When a neutral Hf-on-Ti antisite defect (site 1 of 4) in trigonal NbTi$_4$HfN$_6$ (space group P3m1) (48 atoms/cell) is calculated with r2SCAN meta-GGA, the mean outward relaxation of the nearest neighbours around the defect is 0.039 Å and the largest atomic shift in the host crystal is 0.057 Å.

When tetragonal RuTaZr (space group I4mm) is calculated with r2SCAN meta-GGA, the lattice constant a is 3.202 Å, the c-axis lattice parameter is 10.35 Å, the calculated density is 11.68 g/cm3, the average nearest-neighbor distance is 2.765 Å and the shortest interatomic distance is 2.724 Å.